* asymmetric Σ75 boundary between bcc Mo grains with (3 -4 0) and (2 -11 10) boundary planes, misorientation 52.2°, with an interstitial O atom, 142 sites prescreened with a machine-learned potential, this one at rank 88 from the most stable, 0.67 solute atoms per square nanometre: PBEsol (remark: not checked against measurements) solute energy relative to that at its most favourable site in bulk Mo (negative values indicate a segregation tendency) -0.93 eV